First-principles data

Compound, Symmetry, System, Functional, Result
cubic TiSi, "Fm-3m, no. 225", -, DFT (PBEsol), average DOS within approximately ±0.4 eV of the Fermi level 0.362 states/eV per atom; maximum zone-centre vibrational frequency of the computational cell 410.8 1/cm
Cd3ZnSe3Te, Cm, -1.5% uniaxial strain along [100], Stillinger-Weber (force field), softest optical mode frequency at q = 0 (negative if unstable) 65.46 1/cm
CaCuF6, R-3, +0.8% biaxial strain in the (0001) plane, WC, spin polarisation near the Fermi level 99.93 %; highest spin moment of any atom 0.466 μB
Ru2HfGe2, I4/mmm, on the lattice of Co2HfGe2, WC, average DOS within approximately ±0.2 eV of the Fermi level 0.703 states/eV per atom